First-principles data

AgBiSCl₂ (Cmcm) | hybrid DFT (HSE06) | computed smallest direct band-gap energy E_g,dir: 1.97 eV | computed E_g (with SOC): 1.54 eV
ThNi₅P₂ (Immm), (110) slab, spin-restricted | DFT (r2SCAN) | γ_surf: 1.58 J m⁻²
NbV₂O₆ (P1) | r²SCAN+U | stabilisation energy of spiral magnetic order with respect to the lowest-energy collinear order: 0.0 meV per magnetic atom | relative reduction in the energy cost of a spin twist due to competing magnetic couplings: 5 % | deviation from collinearity of the nearest mutually rotated spins in the spin spiral: 0.00 ° | turn angle per unit length of the magnetic spiral: 0 ° per nm
Ag2Au2In (C2/c), (22-1) surface | DFT (r2SCAN) | electron work function: 4.52 eV
Hf₄IrAg (P4/mmm) | DFT (r2SCAN) | formation energy: -0.41 eV per atom
SrCl₂F₈ (I422) | hybrid DFT (HSE06) | computed smallest direct band-gap energy E_g,dir: 5.49 eV
Zr₄TaN₄ (I4/m) | DFT (r2SCAN) | V/N: 12.9 Å³/atom
Nb₃S₄ (P6₃/m), (11-20) slab | DFT (r2SCAN) | electron work function: 4.72 eV